Computed values

ScAlN2 (space group C2/m) | PBEsol | harmonic average of the effective mass of holes over crystal directions: 0.418 m0
monoclinic strontium yttrium ruthenate (space group C2/m, monoclinic) | PBEsol | net magnetization: 0.30 Bohr magnetons per atom
tetragonal Pb1 Sr1 Te2 (space group P4/mmm, tetragonal), in the unit cell of CaPbTe2 | r2SCAN | G_VRH: 25.03 GPa | Young's modulus (Voigt–Reuss–Hill average): 64.61 GPa | elastic tensor component C11: 87.16 GPa | elastic tensor component C12: 55.96 GPa | elastic tensor component C13: 12.79 GPa
tetragonal Ag4 Cu4 Ni1 (space group I4/mmm, tetragonal) | r2SCAN | crystallographic density D_x: 9.846 g/cm³ | average nearest-neighbor distance ⟨d_NN⟩: 2.615 Å | lattice parameter a: 8.219 Å | lattice parameter c: 3.717 Å | ⟨d_NN⟩ (Ni site, 12-fold coordination): 2.727 Å